Simulation summary

At the PBEsol on HSE06 geometries level, Ca on Y's site next to F on O's site in cubic Y2O3 [Ia-3] (charge +1, spin 1/2, on the Y site with 6 O at a mean 2.28 Å, about C1 symmetry, nucleus: F with 3 Y at 2.34 to 2.47 Å and 1 Ca at 2.43 Å, part of the defect, 3.65 Å from the atom with the most spin) (remark: in a test radical the isotropic part was over 25% off the all-electron value) shows an isotropic ¹⁹F hyperfine coupling a of -0.69 MHz and an axial ¹⁹F hyperfine coupling b (A∥ = a + 2b) of 0.69 MHz.
At the hybrid DFT (HSE06) level, the F-Mg pair (F_{O}–Mg_{Hf}) in HfZrO₄ [Pc] (polar orthorhombic phase, Hf and Zr in alternate (001) planes, charge 0, spin 1/2, on the O site with 1 Hf and 2 Zr at a mean 2.11 Å, about C1 symmetry, nucleus: F with 2 Zr at 2.11 to 2.25 Å and 1 Mg at 2.28 Å, part of the defect, 3.03 Å from the atom with the most spin) (remark: this charge is never the stable one; in a test radical the isotropic part was over 25% off the all-electron value) shows an isotropic ¹⁹F hyperfine coupling a of -1.03 MHz and an axial ¹⁹F hyperfine coupling b (A∥ = a + 2b) of 4.29 MHz.
At the PBEsol on HSE06 geometries level, the F-Ga pair (F_{O}–Ga_{Zr}) in monoclinic ZrO₂ (charge +1, spin 1/2, on the O site with 3 Zr at a mean 2.09 Å, about C1 symmetry, nucleus: F with 2 Zr at 2.10 to 2.12 Å and 1 Ga at 2.40 Å, part of the defect, 2.78 Å from the atom with the most spin) (remark: a lower, rearranged state exists; in a test radical the isotropic part was over 25% off the all-electron value) shows an isotropic ¹⁹F hyperfine coupling a of -5.93 MHz and an axial ¹⁹F hyperfine coupling b (A∥ = a + 2b) of 3.98 MHz.
At the DD-PBE0 on HSE06 geometries level, the Li-F pair (Li_{Ga}–Fᵢ) in GaN (charge -2, spin 1/2, about Cs symmetry, nucleus: F with 1 Li at 1.76 Å, part of the defect, 2.18 Å from the atom with the most spin) shows an isotropic ¹⁹F hyperfine coupling a of 271 MHz, an axial ¹⁹F hyperfine coupling b (A∥ = a + 2b) of 175 MHz and a net spin on the atom (in its Voronoi cell) of 0.087 electrons.
At the PBEsol on HSE06 geometries level, the F-Sc pair (F_{C}–Sc_{Si}) in 4H-SiC (4H polytype, charge +1, spin 1/2, on the hexagonal site of C and the quasi-cubic site of Si, about Cs symmetry, nucleus: F with 2 Si at 1.88 to 1.89 Å and 1 Sc at 2.12 Å, part of the defect, 2.66 Å from the atom with the most spin) (remark: in a test radical the isotropic part was over 25% off the all-electron value) shows an isotropic ¹⁹F hyperfine coupling a of 838 MHz and an axial ¹⁹F hyperfine coupling b (A∥ = a + 2b) of 76.4 MHz.
According to hybrid DFT (HSE06), the Zn-F pair (Zn_{In}–Fᵢ) in c-In₂O₃ (charge -1, spin 1/2, on the In site with 6 O at a mean 2.18 Å, about C1 symmetry, nucleus: F with 2 In at 2.13 to 2.15 Å and 1 O at 2.34 Å, part of the defect, 2.34 Å from the atom with the most spin) (remark: in a test radical the isotropic part was over 25% off the all-electron value) has an isotropic ¹⁹F hyperfine coupling a of 114 MHz and an axial ¹⁹F hyperfine coupling b (A∥ = a + 2b) of 103 MHz.
According to hybrid DFT (HSE06), the F-H pair (F_{O}–Hᵢ) in theta-Al₂O₃ (charge +1, spin 1/2, on the O site with 3 Al at a mean 1.83 Å, about C1 symmetry, nucleus: F with 3 Al at 1.86 to 2.13 Å, part of the defect, 2.19 Å from the atom with the most spin) (remark: this charge is never the stable one; in a test radical the isotropic part was over 25% off the all-electron value) has an isotropic ¹⁹F hyperfine coupling a of 354 MHz and an axial ¹⁹F hyperfine coupling b (A∥ = a + 2b) of 46.7 MHz.
At the hybrid DFT (HSE06) level, the B-F pair (B_{Mg}–F_{O}) in MgO (charge +1, spin 1/2, about Cs symmetry, nucleus: F with 5 Mg at 2.00 to 2.20 Å, part of the defect, 2.75 Å from the atom with the most spin) (remark: in a test radical the isotropic part was over 25% off the all-electron value) shows an isotropic ¹⁹F hyperfine coupling a of 377 MHz and an axial ¹⁹F hyperfine coupling b (A∥ = a + 2b) of 28.6 MHz.
According to DD-PBE0 on HSE06 geometries, the F-Si pair (F_{O}–Si_{La}) in hexagonal La₂O₃ [P-3m1] (charge +1, spin 1/2, on the O site with 6 La at a mean 2.73 Å, about C1 symmetry, nucleus: F with 5 La at 2.55 to 2.89 Å, part of the defect, 2.73 Å from the atom with the most spin) (remark: this charge is never the stable one; the cell is far too small for this state) has an isotropic ¹⁹F hyperfine coupling a of 2.40 MHz, an axial ¹⁹F hyperfine coupling b (A∥ = a + 2b) of -0.43 MHz and a net spin on the atom (in its Voronoi cell) of 0.002 electrons.
At the PBEsol on HSE06 geometries level, the F-Ti pair (F_{O}–Ti_{Hf}) in hafnon (HfSiO₄) (charge -1, spin 1, about Cs symmetry, nucleus: F with 1 Si at 1.65 Å and 1 Hf at 2.24 Å, part of the defect, 2.75 Å from the atom with the most spin) (remark: in a test radical the isotropic part was over 25% off the all-electron value) shows an isotropic ¹⁹F hyperfine coupling a of 235 MHz and an axial ¹⁹F hyperfine coupling b (A∥ = a + 2b) of 9.48 MHz.